Calculated properties

formula; space group; system; theory; remark; result
Si; -; C–N defect pair (C_i–N_i), charge 0, spin 1/2, about Cs symmetry, nucleus: Si with 4 Si at 2.33 to 2.36 Å, 3.15 Å from the atom with the most spin, mean of 2 alike; DD-PBE0 on HSE06 geometries; -; spin-up minus spin-down electron count in the atom's Voronoi cell 0.036 electrons
4H-SiC; P63mc; C on Si's site next to a vacancy of Si, 4H polytype, charge -2, spin 1, on the hexagonal site of Si and the quasi-cubic site of Si, about C1 symmetry, nucleus: Si with 4 C at 1.82 to 1.91 Å, 3.78 Å from the atom with the most spin; DFT-HSE06; -; "spin-up minus spin-down electron count in the atom's Voronoi cell 0.006 electrons; PAW-sphere s spin population of the atom -0.003 electrons; atomic p spin population ρp (PAW sphere) -0.006 electrons; d-orbital spin population in the atom's PAW sphere 0.010 electrons"
zinc-blende GaP; F-43m; vacancy of Ga next to a vacancy of P, charge +2, spin 1, about Cs symmetry, nucleus: P with 4 Ga at 2.36 to 2.37 Å, 7.63 Å from the atom with the most spin, mean of 2 alike; PBEsol on HSE06 geometries; -; spin-up minus spin-down electron count in the atom's Voronoi cell 0.036 electrons
alpha-quartz SiO2; P3221; Os on Si's site, charge +1, spin 1/2, about C2 symmetry, nucleus: Os with 4 O at 1.80 to 1.83 Å, part of the defect and with the most spin; DD-PBE0 on HSE06 geometries; -; spin-up minus spin-down electron count in the atom's Voronoi cell 0.664 electrons
zinc-blende SiGe; F-43m; interstitial C, an ordered alloy, charge +1, spin 1/2, about C2v symmetry, nucleus: Si with 1 C at 1.84 Å and 3 Ge at 2.38 to 2.52 Å, 1.84 Å from the atom with the most spin, mean of 2 alike; r2SCAN on HSE06 geometries; sensitive to the k-mesh; spin-up minus spin-down electron count in the atom's Voronoi cell 0.004 electrons
ZnO; -; Zn-site Fe, charge +1, spin 5/2, about C3v symmetry, nucleus: Fe with 4 O at 1.89 to 1.90 Å, part of the defect and with the most spin; DFT-HSE06; -; "spin-up minus spin-down electron count in the atom's Voronoi cell 4.214 electrons; PAW-sphere s spin population of the atom 0.012 electrons; atomic p spin population ρp (PAW sphere) 0.066 electrons; d-orbital spin population in the atom's PAW sphere 4.068 electrons"
monoclinic HfO2; -; Al–vacancy defect pair (Al_Hf–V_O), charge 0, spin 1/2, on the O site with 3 Hf at a mean 2.08 Å, about C1 symmetry, nucleus: Hf with 7 O at 2.05 to 2.25 Å, 3.38 Å from the atom with the most spin; PBEsol on HSE06 geometries; -; spin-up minus spin-down electron count in the atom's Voronoi cell 0.008 electrons
beta-Si3N4; -; N-site vacancy, charge +2, spin 1/2, on the N site with 3 Si at a mean 1.73 Å, about Cs symmetry, nucleus: Si with 4 N at 1.72 to 1.76 Å, 2.96 Å from the atom with the most spin, mean of 4 alike; DFT-HSE06; this charge is never the stable one; "spin-up minus spin-down electron count in the atom's Voronoi cell 0.002 electrons; PAW-sphere s spin population of the atom 0.001 electrons; atomic p spin population ρp (PAW sphere) 0.001 electrons; d-orbital spin population in the atom's PAW sphere 0.001 electrons"